Computed values

Task: estimate the PBEsol result for rhombohedral Al$_2$MgO$_6$Ti [#146].
Answer: theoretical band gap 3.47 eV

Task: estimate the optB88-vdW result for YRh2Ga3 [P6/mmm].
Answer: theoretical band gap 0.00 eV

Task: estimate the HSE06 result for rhombohedral As$_3$Ga$_5$PSb [#160] (+0.75% uniaxial strain along [11-20]).
Answer: theoretical band gap 0.37 eV

Task: estimate the LDA result for tetragonal AlNSc$_2$V [#123].
Answer: theoretical band gap 0.00 eV

Task: estimate the HSE06 result for BaHfV2O8 [P-3m1] (+1% biaxial strain in the (10-10) plane).
Answer: theoretical band gap 4.55 eV

Q: What does HSE06 give for hexagonal Ru$_3$Zn [#187]?
A: The theoretical band gap is 0.00 eV.

Q: What does PBEsol give for orthorhombic CoHf$_2$IrSi$_4$Zr$_2$ [#21]?
A: The theoretical band gap is 0.00 eV.

Q: What does HSE06 give for orthorhombic F$_5$InSn [#71] (-0.75% biaxial strain in the (001) plane)?
A: The theoretical band gap is 3.03 eV.